1. W-Pt-Zn compound WPt$_{6}$Zn (P4/mmm), neutral vacancy on the platinum sublattice (next to 8 Pt, 2 W and 2 Zn), cell size N$_{atoms}$ = 32: r2SCAN+SOC density of states within about 0.4 eV of the Fermi energy 0.514 states/eV per atom
2. Ga$_{2}$Al$_{3}$O$_{8}$ (gallium aluminum oxide) (C2/m): r2SCAN+D4 density of states within about 0.4 eV of the Fermi energy 0.384 states/eV per atom
3. SrNiGe$_{2}$ (strontium nickel germanide) (R$\bar{3}$m), neutral vacancy on the strontium sublattice, cell size N$_{atoms}$ = 32: MS-B86bl density of states within about 0.4 eV of the Fermi energy 0.401 states/eV per atom
4. Ca2Sc2AlZn7 (Cmm2), close pair: MS-PBEl (remark: doubtful: the average over energy may be far from the value at the Fermi level itself, and can even change the other way) density of states within about 0.4 eV of the Fermi energy 0.509 states/eV per atom
5. BaAu2Ga2 (P4/nmm): optB88-vdW density of states within about 0.4 eV of the Fermi energy 0.544 states/eV per atom
6. Cu$_{3}$SeTe$_{3}$Ti (R3m), sulfur-for-tellurium substitution, 1-in-12 replacement: GGA-PBEsol density of states within about 0.4 eV of the Fermi energy 0.604 states/eV per atom
7. Mn-Ga compound MnGa$_{2}$ (P4/mmm), molybdenum-for-manganese substitution, x_Mo = 25%: PBEsol+SOC density of states within about 0.4 eV of the Fermi energy 0.553 states/eV per atom, net magnetic moment of the simulation cell (spin only) 5.287 μB, largest single-site spin moment (m$_{max}$) 2.634 μB, maximum absolute local orbital moment 0.002 μB
8. TlSe-type InGaSe2 (I4/mcm), neutral He interstitial, 32-atom cell: r²SCAN density of states within about 0.4 eV of the Fermi energy 0.122 states/eV per atom